Simulation summary

Formula, Space group, Case, Theory, Remark, Result
CdHg2S3, P3m1, -, DFT (LDA), doubtful: it includes the strain energy of another functional's geometry, heat of formation -0.40 eV/atom
FeBi2ScO6, R3, -, rev-vdW-DF2+U, not the ground state, theoretical largest spacing between adjacent energy levels near the Fermi level 2.166 eV; theoretical energy separation between the highest filled and lowest empty states 2.166 eV
tolbachite (copper dichloride), C2/m, "nanosheet, 1 ML", DFT (LDA), -, workfunction 6.79 eV
Ga4ZnMgO8, F-43m, -, MACE-MPA-0 (machine-learned potential), -, average volume per atom 10.8 Å³ per atom
wurtzite-derived zinc silicon nitride, -, "Ge(Si), substituted fraction x = 1/8", HSE06@PBE, -, theoretical largest spacing between adjacent energy levels near the Fermi level 4.514 eV; theoretical energy separation between the highest filled and lowest empty states 4.514 eV
W2GeSi3(001) surface, Imma, 4.0 Å thick film, DFT-PBE, -, DOS near E_F (about ±0.2 eV) 1.010 states/eV per atom
PbBiBa2O6, C2/m, -, DFT-r2SCAN, -, "DOS near E_F (about ±0.4 eV) 0.090 states/eV per atom; energy of mixing ΔE_mix (reference states: BaBiO3 and BaPbO3, both in space group C2/m) -6.023 meV/atom"
V3Ta2CN4, I4/mmm, -, DFT-PBE, -, theoretical band gap E_g 0.00 eV